Relaxed structures from a DFT study of N on O's site near the interface of amorphous Al2O3 on amorphous InGa3Zn2O8

They can include metastable forms and reference structures, such as a clean host or a free molecule. Learned potentials proposed many of the starting structures, and made any amorphous part.

A periodic cell (Al104Ga60In20NO315Zn40, charge -1), relaxed in HSE06:
540
Lattice="11 11 0 -11 11 0 0 0 25.3497" pbc="T T T"
Ga -2.648 3.954 0.218
O -3.149 9.36 0.185
O 7.852 9.352 0.213
O 0.261 9.894 0.249
Ga -2.641 14.962 0.227
O 0.261 20.887 0.271
In 2.516 3.905 0.402
In 2.511 14.881 0.398
O -5.422 7.183 0.666
O 5.584 7.194 0.661
Zn -3.477 11.303 0.696
Zn 7.517 11.29 0.703
Zn -7.437 11.683 0.666
Zn 3.58 11.656 0.662
Ga -1.44 9.085 0.905
Ga 5.525 16.238 0.939
Ga -1.435 20.064 0.923
Ga 3.436 7.345 0.982
Ga -5.474 16.25 0.951
Ga 3.431 18.323 0.974
O -2.079 5.506 1.138
O 3.669 5.474 1.102
O -2.069 16.519 1.125
O 3.669 16.452 1.111
In -0.041 6.2 1.229
O 1.5 7.718 1.163
O -5.24 14.194 1.183
O 5.784 14.176 1.188
O 1.502 18.709 1.173
In -0.034 17.183 1.253
O -2.053 2.869 1.592
Zn -0.103 2.857 1.641
O -2.041 13.884 1.589
Zn -0.095 13.869 1.641
O 0.302 0.973 1.724
O -7.74 10.114 1.729
O 3.26 10.097 1.73
O 0.323 11.981 1.699
O -8.088 13.296 1.652
O 2.974 13.282 1.65
Zn -9.584 9.681 1.887
Zn 1.404 9.714 1.877
O -2.053 10.531 2.108
O 8.951 10.516 2.144
O 6.272 11.331 2.209
O -4.731 11.365 2.186
O 0.686 4.472 2.304
O -1.151 7.812 2.31
O 0.739 15.461 2.329
O -1.155 18.786 2.319
Ga -4.963 13.116 2.605
Ga 6.052 13.085 2.602
O -7.082 7.814 2.742
O -5.024 5.528 2.769
Zn -2.719 6.439 2.76
O 3.922 7.808 2.755
O -5.028 16.533 2.778
Zn -2.756 17.332 2.778
O -3.785 8.027 3.063
Ga -0.765 11.412 3.095
Ga 10.261 11.363 3.131
O 7.241 7.954 3.166
Zn -2.345 3.697 3.267
Ga -5.404 7.3 3.334
Ga 5.585 7.289 3.404
Ga 3.822 9.831 3.446
Ga -7.173 9.881 3.442
Ga -8.203 13.016 3.444
Ga 2.848 13 3.434
Zn -2.217 14.555 3.381
In -3.736 10.03 3.481
In 7.268 9.97 3.489
O 0.34 9.871 3.578
O 0.344 20.819 3.593
O -6.389 13.527 3.813
O 4.666 13.535 3.839
O 0.891 6.745 3.856
Ga -0.321 8.113 3.95
O 7.277 13.45 3.929
Zn -6.26 15.593 3.91
Zn 4.767 15.569 3.881
O 0.904 17.707 3.869
Ga 1.188 4.821 4.031
O -3.777 13.451 3.97
Ga -0.333 19.06 3.954
O -8.175 11.344 4.114
O 2.881 11.34 4.123
Ga 1.276 15.769 4.067
O -1.112 12.872 4.155
O -1.023 1.814 4.272
O -2.353 5.258 4.298
Zn 2.765 7.098 4.293
O -2.319 16.203 4.342
Zn 2.753 18.139 4.254
O 5.391 9.647 4.381
O -5.61 9.751 4.377
O 1.682 2.917 4.548
O 3.009 5.169 4.535
O 1.848 13.979 4.553
O 3.124 16.249 4.636
O -8.067 8.902 5.006
O 2.892 8.895 5.001
O -2.378 10.661 4.953
O 8.615 10.656 4.953
Zn -9.426 10.323 5.112
Zn 1.572 10.359 5.101
O 5.021 7.123 5.189
O -5.836 7.23 5.161
Ga -2.672 12.515 5.213
Ga 8.284 12.504 5.194
Ga -5.509 13.445 5.5
Ga 5.471 13.446 5.55
O -1.002 8.053 5.625
O 5.89 15.249 5.613
O -5.166 15.253 5.561
O -1.003 19.007 5.643
Zn -0.332 2.892 5.846
O 0.432 4.695 5.753
O 0.631 15.772 5.837
Ga -6.416 8.842 5.958
Ga 4.521 8.768 5.977
O -4.386 12.106 6.053
O 6.61 12.116 6.07
In -3.213 4.976 6.209
In -3.279 16.088 6.208
In 2.391 3.848 6.418
Zn 4.786 16.848 6.385
O -2.283 2.834 6.494
Zn -0.28 6.349 6.547
In 2.448 14.819 6.495
Zn 4.846 5.783 6.601
O -2.394 13.815 6.573
Zn -0.186 17.423 6.568
In -1.91 9.587 6.716
In 9.147 9.616 6.731
O 0.608 10.348 6.726
O -6.97 13.436 6.673
O 4.049 13.412 6.74
Zn -0.628 14.565 6.656
O 0.581 21.294 6.717
O -6.495 10.433 6.978
O 4.5 10.384 6.972
O -3.924 9.194 7.244
O 7.136 9.197 7.247
Ga -4.726 10.835 7.348
Ga 6.26 10.787 7.338
O 0.921 2.469 7.437
O -1.527 16.279 7.409
O -1.83 5.73 7.461
O 1.235 7.122 7.469
O 1.366 18.101 7.52
O 3.365 5.133 7.625
O -4.705 6.019 7.638
O 0.945 13.593 7.584
Zn 1.463 11.705 7.749
O 3.645 16.059 7.73
N -4.55 16.907 7.721
O 4.191 8.004 7.791
O -6.784 8.054 7.79
Ga 0.843 8.814 7.81
Zn -9.48 11.623 7.761
Ga 0.878 19.78 7.837
O -2.119 11.264 8.109
O 8.947 11.282 8.131
Ga -6.566 12.992 8.391
O -0.901 8.914 8.518
Ga 4.438 12.9 8.456
In 8.044 13.202 8.489
O -0.88 19.788 8.463
In -2.963 13.186 8.572
Zn 2.773 6.666 8.663
In 6.215 7.777 8.746
Ga 3.857 9.723 8.66
Ga -7.128 9.799 8.666
O 6.124 12.135 8.67
O -4.894 12.192 8.672
Zn 2.922 17.688 8.704
In -4.82 7.829 8.763
O -8.949 9.583 8.94
O 3.119 11.732 8.865
O -7.836 11.792 8.875
Ga 5.44 15.827 8.915
O -3.879 3.986 9.027
O 2.054 9.463 8.983
Ga -5.266 15.832 9.14
Ga 0.376 2.757 9.21
Zn -2.216 5.122 9.226
Zn -2.109 16.077 9.258
Ga 0.472 13.718 9.413
O -1.348 3.225 9.548
O -3.705 14.91 9.505
O -5.521 9.712 9.629
O 5.478 9.671 9.608
O -1.271 14.154 9.554
O -6.476 14.372 9.594
O 4.521 14.276 9.663
O 0.283 0.916 9.765
Ga -1.377 10.912 9.797
O 0.296 11.841 9.764
O 1.603 3.955 9.877
Ga -1.499 7.912 9.937
Ga 9.624 10.996 9.856
O 1.685 14.999 9.923
O -6.141 6.289 9.957
O 4.923 6.272 10.029
O -3.223 7.328 9.973
Ga -1.483 18.946 9.968
O -3.2 18.4 10.062
O -0.884 17.254 10.328
O -0.951 6.231 10.385
Zn 1.965 11.004 10.371
Zn -9.021 11.104 10.376
Zn 6.287 11.213 10.547
O 2.085 6.9 10.638
Zn -4.712 11.249 10.557
O -2.773 11.981 10.586
O 8.209 12.028 10.591
O 2.162 17.954 10.669
Ga 3.127 3.386 10.8
Ga 3.153 14.356 10.877
O -1.201 9.465 11.024
O -1.143 20.509 11.014
In 0.72 5.394 11.212
In 0.781 16.456 11.193
O -7.984 9.834 11.359
O 3.007 9.791 11.394
O -8.502 12.79 11.532
O 2.466 12.771 11.549
In -1.834 2.612 11.693
Zn -3.151 6.317 11.742
In -1.881 13.61 11.666
Ga 4.485 6.361 11.803
Zn -3.139 17.329 11.764
Ga 4.446 17.388 11.762
Ga 2.216 8.257 11.901
Ga 2.236 19.324 11.939
O -0.013 14.547 11.978
O -0.009 3.544 12.093
O 3.601 4.66 12.057
O -5.647 12.043 12.077
O 5.347 12.01 12.072
O 3.607 15.683 12.075
O -2.8 4.457 12.153
O -2.714 15.499 12.222
O -4.912 6.927 12.407
O 6.114 6.893 12.488
Zn -7.301 11.199 12.547
Zn 3.706 11.147 12.564
O -0.685 1.067 12.824
Ga 1.089 1.573 12.782
Ga 1.109 12.562 12.844
Ga -1.128 9.088 12.869
O -0.679 12.125 12.858
Ga -1.108 20.129 12.875
O -7.477 7.479 13.006
O 3.515 7.456 12.995
O -2.485 7.833 12.99
O 0.652 8.329 13.013
O -2.459 18.869 12.993
O 0.66 19.334 13.024
O 0.666 5.653 13.315
O 0.619 16.652 13.299
Ga 6.219 12.843 13.42
Ga -4.785 12.875 13.426
Ga -4.244 8.244 13.55
O -9.014 11.087 13.515
Ga 6.782 8.246 13.579
O 2.003 11.095 13.553
O -2.946 13.123 13.633
O 8.059 13.103 13.63
O -4.975 14.682 13.707
O 6.024 14.651 13.7
Al 0.06 15.053 13.692
Al -3.156 4.09 13.843
O -4.41 10.038 13.795
O 6.588 10.037 13.812
Zn -6.859 15.135 13.791
Zn 4.166 15.156 13.802
Al 0.159 4.07 13.857
Al -3.146 15.099 13.876
O 1.383 2.806 14.057
O 1.306 13.877 14.088
Al 0.736 7.07 14.295
Al 0.723 18.059 14.299
O -1.262 10.029 14.446
O 9.745 10.037 14.467
O -1.451 4.029 14.611
Ga -1.523 11.953 14.596
Ga 9.47 11.951 14.587
O -1.425 15.03 14.635
O -3.478 5.607 14.806
Al -7.23 7.504 14.846
Al 3.775 7.506 14.835
O -3.466 16.609 14.838
O 4.235 5.712 15.038
O 4.243 16.715 15.047
O -5.193 7.619 15.106
O 5.805 7.62 15.127
O -7.593 9.312 15.097
O 3.419 9.309 15.108
Al -8.953 10.489 15.143
O -5.452 12.368 15.131
O 5.541 12.356 15.129
Al 2.059 10.485 15.179
O 2.127 6.816 15.287
O -0.636 7.29 15.344
Al -4.487 10.849 15.325
Al 6.504 10.843 15.344
O 2.121 17.782 15.273
O -0.635 18.29 15.363
O 3.339 3.439 15.526
O 3.337 14.438 15.514
Al -5.087 5.8 15.644
Al -5.093 16.8 15.649
Al -2.197 6.5 15.737
Al 1.519 2.521 15.827
Al -2.196 17.506 15.773
O -0.419 1.917 15.887
O 0.865 4.304 15.897
Al 2.571 5.138 15.871
O -2.898 11.386 15.917
O 8.095 11.385 15.923
O -0.419 12.91 15.912
Al 1.486 13.526 15.861
Al 2.595 16.13 15.902
Al -1.007 9.004 15.952
O 0.72 9.665 16.047
Al -1 20.007 15.972
O 0.735 20.661 16.042
O -2.688 8.222 16.101
O -8.657 11.964 16.054
O 2.338 11.98 16.057
O 0.906 15.288 16.148
O -2.687 19.23 16.115
Al -6.157 13.708 16.182
Al 4.838 13.7 16.175
Al -1.13 3.572 16.39
Al -1.105 14.576 16.416
O -5.21 9.81 16.523
O 5.785 9.804 16.545
O -5.13 15.136 16.505
O 5.874 15.128 16.491
Al -4.358 8.222 16.745
Al -6.877 9.374 16.734
Al 6.644 8.22 16.765
Al 4.121 9.356 16.758
O -1.945 5.191 16.94
O -2.824 2.878 16.971
O 4.108 7.645 17.027
O -6.89 7.662 17.005
O -2.827 13.883 16.962
O -1.935 16.189 16.959
O -4.247 6.381 17.186
O -4.237 17.381 17.196
Al -3.609 4.425 17.369
Al -3.603 15.43 17.375
Al -2.938 12.222 17.484
Al 8.056 12.217 17.488
O 2.66 5.306 17.616
O -8.025 10.21 17.648
O 2.95 10.209 17.632
O 2.728 16.324 17.64
O 4.409 12.948 17.669
O -6.594 12.952 17.671
O 1.644 2.579 17.772
Al 1.206 9.632 17.78
O 1.643 13.537 17.821
Al 1.23 20.634 17.771
Al -8.219 12.037 17.917
Al 2.778 12.037 17.926
O -0.724 9.124 18.104
O -0.715 20.129 18.091
O -0.573 3.485 18.197
Al 2.936 6.978 18.153
O 1.484 7.967 18.238
O -0.596 14.471 18.231
Al 1.266 15.357 18.233
Al 2.963 17.996 18.161
O 1.498 18.971 18.239
Al 1.273 4.348 18.333
O -4.365 11.623 18.334
O 6.637 11.616 18.344
Al 0.03 1.816 18.523
O -4.066 8.541 18.472
O 6.936 8.535 18.492
O -1.539 11.828 18.487
O 9.472 11.83 18.473
O 0.211 5.747 18.584
O -10.001 11.225 18.573
O 0.979 11.206 18.603
Al 0.028 12.814 18.559
O 0.214 16.751 18.576
Al -3.66 6.84 18.94
Al -1.442 5.076 18.952
Al -0.16 7.448 18.955
Al -1.43 16.072 18.962
Al -3.653 17.834 18.954
Al -0.149 18.445 18.956
O -3.396 4.789 19.087
O -1.914 6.877 19.086
O -3.396 15.792 19.096
O -1.907 17.879 19.095
Al 5.239 12.547 19.214
Al -5.764 12.555 19.216
Al -1.442 10.262 19.341
Al 9.566 10.264 19.33
Al -4.528 10.065 19.395
Al 6.471 10.054 19.422
O -6.187 9.362 19.64
O 4.794 9.362 19.623
O -7.505 11.941 19.668
O 3.503 11.931 19.666
O 3.548 6.8 19.777
O 3.562 17.821 19.79
O 1.951 15.269 20.038
O 1.96 4.259 20.068
O -4.947 6.442 20.095
O 6.046 6.439 20.098
O -4.94 13.911 20.133
O 6.064 13.909 20.129
O 0.571 1.906 20.238
O -2.937 10.094 20.218
O 8.079 10.11 20.216
O 0.56 12.893 20.274
Al -9.915 11.161 20.467
Al 1.069 11.15 20.487
Al -4.767 15.698 20.527
Al 6.23 15.699 20.522
Al -6.001 7.841 20.636
Al 4.992 7.84 20.617
O -8.808 9.749 20.579
O 2.185 9.743 20.587
O -5.189 11.465 20.622
O 5.816 11.462 20.628
O -1.126 4.707 20.671
O 0.278 7.497 20.673
Al -7.132 10.469 20.672
Al 3.859 10.463 20.669
O -1.123 15.711 20.682
O 0.285 18.5 20.674
Al 3.028 5.497 20.819
O -0.473 10.32 20.777
Al 3.024 16.492 20.794
O -0.454 21.325 20.757
Al 1.386 3.043 21.241
Al 1.396 14.061 21.22
O 4.448 4.588 21.376
O 4.449 15.586 21.368
Al 0.131 5.832 21.53
Al 1.813 8.153 21.529
O 6.35 8.638 21.528
Al -4.336 12.816 21.485
Al 6.669 12.819 21.48
Al 0.146 16.828 21.532
Al 1.823 19.155 21.526
O -4.651 8.609 21.578
O 1.889 6.254 21.925
O -7.318 8.236 21.878
O 3.681 8.219 21.868
Al -3.298 9.589 21.881
Al 7.714 9.589 21.873
O 1.904 17.259 21.917
O -3.733 4.876 22.027
O -2.664 13.354 21.974
O 8.341 13.351 21.977
O -3.73 15.88 22.029
Al -2.042 4.227 22.144
Al -2.044 15.223 22.144
O 2.762 13.449 22.234
O -8.241 13.454 22.248
O -9.906 11.409 22.259
O 1.093 11.386 22.279
O 0.487 3.986 22.391
O 0.516 15.003 22.39
O -7.002 10.948 22.47
O 3.997 10.941 22.468
Al -0.291 10.174 22.592
Al 4.213 14.38 22.645
Al -0.281 21.178 22.576
O -1.82 9.061 22.713
Al -6.788 14.383 22.651
O -1.809 20.058 22.7
O -1.144 6.041 22.751
O -3.812 11.112 22.835
O 7.199 11.103 22.837
O 5.702 13.442 22.837
O -5.299 13.452 22.839
O -1.123 17.038 22.764
O 0.894 8.819 23.028
Al -8.44 11.827 23.035
Al 2.562 11.828 23.03
O 0.904 19.832 23.029
Al -4.362 5.771 23.428
O -5.927 6.404 23.377
O 5.081 6.408 23.369
Al -4.356 16.772 23.433
Al -1.685 7.476 23.537
Al -6.721 7.919 23.475
Al 4.282 7.918 23.471
Al -5.545 10.82 23.51
Al 5.463 10.818 23.496
Al -2.48 12.374 23.464
Al 8.522 12.358 23.461
Al -1.672 18.477 23.535
O -1.692 3.788 23.941
O -0.981 11.484 23.86
O 10.023 11.469 23.855
O -1.684 14.778 23.937
O -3.356 7.112 24.016
O -3.35 18.123 24.001
Al 0.075 3.962 24.066
O -5.549 9.154 24.119
O 5.467 9.151 24.097
Al 0.082 14.983 24.059
O -6.905 14.485 24.406
O 4.1 14.474 24.404
O 2.957 8.031 24.624
O 2.949 19.016 24.626
O -8.867 11.545 24.681
O 2.148 11.554 24.681
O -4.322 4.592 24.818
Al 1.121 8.391 24.772
Al -5.247 13.592 24.765
Al 5.757 13.582 24.762
O -4.314 15.603 24.825
Al 1.116 19.386 24.774
O 5.17 11.85 24.895
O -5.851 11.865 24.893
O -3.437 12.902 24.859
O 7.573 12.892 24.861
O 0.954 5.147 25.002
O -0.67 7.701 24.974
Al -4.363 8.195 25.036
Al 6.642 8.194 25.03
O 0.565 13.601 25.046
O 0.958 16.158 25.015
O -0.666 18.704 24.978
O 0.534 2.58 25.055
Al 0.425 0.74 25.211
Al 0.435 11.755 25.198
